Calculated properties

Q: What does r2SCAN+rVV10 give for aluminum and tantalum co-doped ZrO2, monoclinic P21/c polymorph, 6.25% and 6.25% of cation sites respectively (polar-phase (001) in-plane lattice, ε_∥ = +2%, this phase in its lowest-energy epitaxial orientation, single quasirandom Zr28Al2Ta2O64 supercell)?
A: The cell volume per cation is 34.73 Å^3 and the in-plane film stress, averaged over the two in-plane directions (tensile > 0) is 1.0 GPa.

Task: estimate the ωB97M-V/SMD//B3LYP-D4 result for HCl attack on an YCl2(H2O)-OY(OH)2(H2O) cluster representing Y2O3 with Y–O bond rupture in aqueous medium (route starting with metal binding of the new group, in 1 M pre-associated etchant with 3 extra explicit solvent waters) (remark: this method missed its lab check; includes the metal's uptake of water; the metal may hold too few waters; forms with a further bridge, which can be much lower, were left out).
Answer: G_rel of the product complex (25 °C, reference: infinitely separated reactants) -89.1 kJ mol⁻¹

Task: estimate the DFT-r2SCAN result for an O atom (bonded to 2 In and 1 Zn; to 2 In, 1 Ga and 1 Zn without the defect; 3.02 Å from the defect) at an O vacancy (charge +2; the missing O was bonded to 2 In and 1 Ga; nearest metals Ga at 2.4 Å, In at 2.5 Å, In at 2.5 Å, Ga at 3.0 Å and Zn at 3.1 Å) in amorphous InGaZnO4 (remark: such values missed their lab check; a learned potential made the glass).
Answer: C_Q (e²qQ/h) of ¹⁷O 4.90 MHz and EFG asymmetry parameter η 0.83

Q: What does ωB97X-D3(BJ) give for the gas-phase silylation ZnCl2 + SiH2Cl2 → Zn(SiHCl2)Cl + HCl?
A: The new Zn–Si bond length in the first product is 2.34 angstrom, the Mayer bond order of the new Zn-Si bond in the first product is 0.92, the first product's Hirshfeld charge on zinc is 0.44 e, the newly formed H–Cl bond distance in product 2 is 1.28 angstrom and the Mayer bond order (MBO) of the newly formed H–Cl bond in the second product is 0.99.

Task: estimate the PBEsol + Boltzmann transport with a constant mean free path result for monoclinic TaS3 (P21/m) (r2SCAN structure, axes b < a < c) (remark: not checked against measurements; without dispersion, so weakly bound layers or chains may lie too far apart).
Answer: three-axis-averaged transverse orbital Δρ/ρ(0) at Bℓ = 100 T nm (ℓ the mean free path) 2.7 %, three-axis-averaged transverse orbital Δρ/ρ(0) at Bℓ = 1000 T nm (ℓ the mean free path) 150 %, orbital Δρ/ρ (B ∥ I, three-axis average, Bℓ = 100 T nm) 0.71 % and orbital Δρ/ρ (B ∥ I, three-axis average, Bℓ = 1000 T nm) 22 %

Task: estimate the r2SCAN on PBEsol geometries result for zirconium replacing molybdenum at the 71-degree mixed (1/2)⟨111⟩ dislocation in Mo (Im-3m, cubic) (b = 1/2⟨111⟩, line direction ⟨111⟩, slip plane (110), defect spacing of 8.1 Å along the line) (remark: this method missed its lab check in other metals).
Answer: dislocation binding energy E_b (E_b > 0 means attraction) 0.83 eV

Q: What does RPBE-D3//r2SCAN+rVV10 give for EtSH adsorbed on α-quartz SiO2(0001) with 9.7 geminal silanols per nm² (molecular adsorbate, areal density 0.70 nm⁻²) (remark: the same calculation in r2SCAN+rVV10 missed its lab check)?
A: The adsorption energy (negative if bound) is -0.35 eV.

Task: estimate the transition-state theory on r2SCAN+rVV10 result for the reaction [C2H5O]* + Ru(tmm)(CO)3 → [C2H5O]Ru(tmm)(CO)2* + CO (Ru(tmm)(CO)3 = tricarbonyl(trimethylenemethane)ruthenium) at a full inhibitor layer of ethanol (bound by EtOH + OH* → C2H5O* + H2O; 5.9 per nm²) on amorphous HfO2 with 6.7 OH/nm² (supercell area 1.19 nm², p_gas = 10 Pa) (remark: not checked against measurements; a higher saddle may lie on the way; an unconfirmed saddle; one patch of a glass that a learned potential made; with estimated vibrations).
Answer: log10 A (s⁻¹), reaction from the adsorbed state, 250 °C 13.2

Task: estimate the r2SCAN+rVV10 on rescaled rev-vdW-DF2 geometries result for B in place of one Ti atom in the top plane of the Si/Ti-terminated C54-TiSi2(131) surface (lattice parameters a < b < c, B moves off the lattice site on relaxation) (remark: the same calculation in rev-vdW-DF2 missed its lab check on pure metals; metastable, as the impurity lies lower away from the site; reference state: metastable, as the impurity lies lower away from the site).
Answer: impurity segregation energy, E(this site) − E(same site type 4.6 Å deep) -2.26 eV

Q: What does DFT-r2SCAN give for a H_i-Ga_Si pair in Si (charge 0, Cs symmetry, local vibrational mode: the 2nd highest of 2) (remark: less sure, as it changed much in a smaller cell)?
A: The harmonic vibrational frequency is 528 cm^-1.

Q: What does DFT-r2SCAN give for fcc Ag symmetric tilt Σ5 (210)/[001] GB with Ga solute (solute at the Ag site with the most free volume, 1 atom per 0.75 nm²) (remark: this method missed its lab check)?
A: The E_seg relative to a substitutional site in bulk Ag (negative if bound) is -0.03 eV.

Q: What does CCSD(T)//ωB97X-D3(BJ) give for the loss of F⁻ from SnF(NH2)2 on gas-phase electron attachment to leave neutral Sn(NH2)2 (remark: not checked against measurements)?
A: The thermochemical threshold at 0 K is -0.22 eV.